Simulation summary

Q: What does r2SCAN+rVV10 give for polar Pca2₁ ZrO₂ with cation-site fractions of 6.25% Ba and 12.5% Ta (relaxed lattice parameters and positions (zero stress), one Zr₂₆Ta₄Ba₂O₆₄ SQS, no configurational averaging)?
A: The mass density ρ is 6.612 g/cc and the effective IR-active phonon frequency is 287 cm-1.

Q: What does DFT (PBEsol) give for randomly placed Zn atoms on Mo sites in Mo (space group Im-3m) (6.0 per 100 lattice sites)?
A: The ρ_calc is 10.3 g/cc and the relative volume difference from the pristine crystal with the same number of sites (uncertain by 0.5 percentage points or more) is -0.6 %.

Q: What does DFT (PBEsol) give for Co randomly substituted for Ru in elemental ruthenium (Ru) (space group No. 194) (c = 3.1/100 per lattice site, FM starting guess)?
A: The ρ_calc is 12.6 g/cc and the relative volume difference from the pristine crystal with the same number of sites (uncertain by 0.5 percentage points or more) is -0.7 %.

Task: estimate the rev-vdW-DF2 result for solid Cr(tBu-amd)2(C5H7N2) (C5H7N2 has SMILES Cc1cc(C)[n-]n1) (molecular crystal, space group P21/c, Z = 4 in the primitive cell).
Answer: ρ_calc 1.160 g/cc and unique-axis lattice constant 16.351 Å

Q: What does r2SCAN+rVV10 give for cation–anion codoped Pca2₁ ZrO₂ (La on 3.12% of cation sites, H on 1.56% of anion sites) (relaxed lattice parameters and positions (zero stress), one Zr₃₁LaO₆₃H SQS, no configurational averaging)?
A: The mass density ρ is 6.032 g/cc and the effective IR-active phonon frequency is 306 cm-1.

Q: What does rev-vdW-DF2 give for solid Hf(C9H19O4Si2)2(OSiMe3)2 (C9H19O4Si2 has SMILES C[Si](C)(C)OC(=O)C=C([O-])O[Si](C)(C)C) (molecular crystal, C2/c symmetry, primitive-cell Z = 2, hypothetical structure with the Zr analogue as template)?
A: The ρ_calc is 1.396 g/cc, the unique-axis lattice constant is 11.075 Å and the lowest optical phonon frequency at q = 0 is 19 cm-1.

Task: estimate the r2SCAN+rVV10 result for Ca-Ti co-doped wurtzite GaN with 8.33% Ca and 8.33% Ti on the cation sites ((0001) thin film under 0% biaxial strain, one quasirandom Ga₄₀Ca₄Ti₄N₄₈ supercell).
Answer: mass density ρ 5.581 g/cc, effective polar phonon frequency for E ⊥ c 529 cm-1 and effective polar phonon frequency (∥ c) 470 cm-1

Task: estimate the rev-vdW-DF2 result for solid Cd(C6H12N2)(Me)2 (C6H12N2 has SMILES C1CN2CCN1CC2) (molecular crystal, SG Pnma, 4 f.u./primitive cell).
Answer: ρ_calc 1.685 g/cc, lattice constant along the shortest cell axis 6.651 Å, length of the second-longest crystallographic axis 12.244 Å and greatest of the three unit-cell edge lengths 12.325 Å

Task: estimate the r2SCAN+rVV10 result for ZrO₂ (tetragonal, P42/nmc) with 3.12% of the anions replaced by Se (supercell of Zr₃₂O₆₂Se₂, σ_ij = 0 for all components) (remark: the tetragonal cell is distorted, and is tetragonal only on average).
Answer: mass density ρ 6.023 g/cc